Computed values

AM05 predicts that a (100)-oriented film of YPdBC (with a thickness of about 9 Å, orientation given in the ordered crystal's own axes) has a density of states within about 0.2 eV of the Fermi level of 0.227 states/eV per atom.
r2SCAN+rVV10 gives monoclinic Ir3Ni7 (C2/m) (remark: doubtful: it includes the strain energy of another functional's geometry) a formation energy of 0.08 eV/atom.
DFT-r2SCAN predicts that substitutional Mn on the Fe site in cubic V3Fe (Pm-3n) (1-in-8 replacement) has a lattice constant a of 4.617 Å, a mean distance from the doped site to its 12 nearest neighbours of 2.583 Å and a change in volume per atom of 0.173 %.
GAM gives an orthorhombic PtSi(110) slab (Pnma) (film thickness 6.1 Å) a work function of 4.78 eV. As measured, PtSi (Pnma) has a work function of 4.97 eV.
LAK gives substitutional Bi on the As site (site 3 of 5) in monoclinic Ga6PAs5 (Pm) (1-in-10 replacement) (remark: doubtful: it includes the strain energy of another functional's geometry) a substitution energy of 1.59 eV.
DFT-r2SCAN gives tetragonal LaZnGe (I-4m2) a density of states within about 0.4 eV of the Fermi level of 0.512 states/eV per atom, a shear modulus (Hill average) of 54.96 GPa, a Young's modulus (Hill average) of 132.4 GPa, an elastic constant C11 of 136.1 GPa, an elastic constant C12 of 43.61 GPa and an elastic constant C13 of 36.28 GPa.
DFT-r2SCAN predicts that substitutional vanadium on the Ti site in tetragonal Sr3TiO5 (I4/mcm) (1-in-4 replacement) has a net spin moment of the cell of 1 μB and a largest spin moment on one atom of 0.757 μB.
DFT-HSE06 gives monoclinic SrCrF5 (C2/c) a calculated widest gap near the Fermi level of 4.561 eV, a calculated gap between filled and empty levels of 4.561 eV and a largest spin moment on one atom of 2.551 μB.
r2SCAN+rVV10 predicts that an orthorhombic Mn3P(001) slab (Cmcm) (film thickness 3.4 Å) (remark: not the ground state) has a density of states within about 0.2 eV of the Fermi level of 0.488 states/eV per atom, a spin polarisation near the Fermi level of -2.30 % and a largest spin moment on one atom of 3.922 μB.
r2SCAN+D3(BJ) gives substitutional Bi on the Sn site (next to 4 S and 2 Te) in a sheet of ordered SnS1.5Te0.5 (1-in-12 replacement) (remark: doubtful) a net spin moment of the cell of 0.500 μB and a largest spin moment on one atom of 0.080 μB.
HSEsol gives orthorhombic ordered Mg0.5Cd0.5S (Pna21) a calculated smallest direct gap of 3.177 eV.
PBEsol+D4 predicts that a tetragonal CaAl4(100) slab (I4/mmm) (film thickness 8.6 Å) (remark: doubtful) has a density of states within about 0.2 eV of the Fermi level of 0.368 states/eV per atom.
r2SCAN+SOC predicts that tetragonal CaY2Au3 (P4/mmm) has a formation energy of -0.93 eV/atom.
DFT-PBEsol predicts that a hexagonal BaMo3Te3(0001) slab (P63/m) (film thickness 4.6 Å) has an ionization energy of 4.65 eV.
r2SCAN+SOC gives a neutral B interstitial in MgPd7Sb2As2 (C2/m) (48-atom cell) a density of states within about 0.4 eV of the Fermi level of 0.398 states/eV per atom.
DSH predicts that substitutional Ag on the Al site in ScAlO3 perovskite (1-in-8 replacement) has a calculated gap between filled and empty levels of 3.917 eV, a net spin moment of the cell of 2 μB and a largest spin moment on one atom of 0.813 μB.